First-principles data

At the HSE level, Li2LaGaO4 in I-42m, #121 shows an average electron effective mass of 0.48 m_0. At the GW (G₀W₀@HSE06) level, Ga3AlAs2Sb2 in Pmm2, #25 shows a computed band gap of 1.0 eV. According to GGA-PBEsol, RbAgCl2 in P4/nmm, #129 has an average electron effective mass of 0.34 m_0. At the r²SCAN level, KLi2F3 in Immm, #71 (+0.8% biaxial strain in the (010) plane) shows a strain energy of 0.405 meV atom⁻¹ and a half-trace of the in-plane stress tensor (compression negative) of 0.698 GPa.